Computed values

Formula; Space group; Case; Functional; Remark; Result; lab value
NaO; P63/mmc, hexagonal; at 3 GPa; DFT-PBEsol; -; εs 6.2; -
SrMnCuP2; I-4m2; -; DFT-r2SCAN; not the ground state; "average DOS within approximately ±0.2 eV of the Fermi level 0.246 states/eV per atom; degree of spin polarisation around EF 90.14 %; largest local magnetic moment (spin contribution) 3.719 μB"; -
S2Se4Ti2Zr; C2/m, monoclinic; -; rVV10; -; formation energy from the elements -1.27 eV/atom; -
α-B; R-3m, rhombohedral; -2.4% biaxial strain in the (0001) plane; DFT-r2SCAN; -; "length of lattice vector a 4.781 angstrom; c 12.55 angstrom; volumetric mass density 2.600 g/cm3; average distance from each atom to its closest neighbor 1.704 angstrom; shortest B–neighbor distance in the first coordination shell 1.659 angstrom; maximum first-shell bond length around boron 1.941 angstrom"; "unstrained B (alpha-rhombohedral, R-3m): a = 4.907, c = 12.559 Å; unstrained B (α-rhombohedral, R-3m): density = 2.46 g/cm³ (293 K)"
MgPd2Zn3; P6/mmm, hexagonal; -; DFT-PBEsol; -; "average DOS within approximately ±0.2 eV of the Fermi level 0.320 states/eV per atom; Voigt–Reuss–Hill shear modulus 42.19 GPa; VRH-averaged elastic modulus E 112.7 GPa; C11 151.2 GPa; C12 89.33 GPa; C13 77.12 GPa"; -
InNbV2; P4/mmm, tetragonal; -; r²SCAN-L; -; volume per atom 16.6 Å³/atom; -
F2Mn2OSr2Te2; I4/mmm, tetragonal; -1.5% uniaxial strain along [110]; CHGNet 0.3.0 (machine-learned potential); -; volume per atom 21.7 Å³/atom; -
Ba2O6PbSn; Fm-3m, cubic; -; DFT-HSE06; -; formation energy from the elements -2.01 eV/atom; -
Heusler AlNbRu2; -; +1.5% biaxial strain in the (001) plane, other dimensions held; PET-OMat-S (machine-learned potential); without LO-TO splitting; highest phonon wavenumber at q = 0 (without LO–TO splitting) 284 1/cm; -
Al3GaN3P; Amm2, orthorhombic; -; PET-OMat-S+D3(BJ) (machine-learned potential); -; bulk modulus B0 146 GPa; -
Au2BaO2; I41/amd, tetragonal; -; DFT-r2SCAN; -; "volumetric mass density 9.773 g/cm3; average distance from each atom to its closest neighbor 2.148 angstrom; length of lattice vector a 6.005 angstrom; c 10.62 angstrom; ⟨dNN⟩ (Au site, 2-fold coordination) 2.032 angstrom"; -
Cs3I2N6Rb; P4, tetragonal; -; DFT-r2SCAN; -; "volumetric mass density 3.841 g/cm3; average distance from each atom to its closest neighbor 2.319 angstrom; length of lattice vector a 6.503 angstrom; c 8.404 angstrom; mean separation ⟨d⟩ between rubidium and its 4 closest neighbors 3.143 angstrom; mean separation ⟨d⟩ between cesium and its 4 closest neighbors 3.279 angstrom"; -
Nb4S3SeTi4; I4mm, tetragonal; -; SevenNet-l3i5 (machine-learned potential); doubtful: it includes the strain energy of another functional's geometry; formation energy from the elements -0.80 eV/atom; -
AuCa2CuP2; P-6m2, hexagonal; -0.5% biaxial strain in the (10-10) plane; SevenNet-0 (machine-learned potential); -; "strain energy per atom 0.269 meV atom⁻¹; avg. in-plane stress (+ = tension) -0.428 GPa"; -
AgCaLaMg; F-43m, cubic; -; DFT-PBEsol; -; electron-phonon resistivity at 300 K 34.9 μΩ cm; -
AsRuZn; P-62m, hexagonal; -; DFT-HSE06; -; average DOS within approximately ±0.2 eV of the Fermi level 0.220 states/eV per atom; -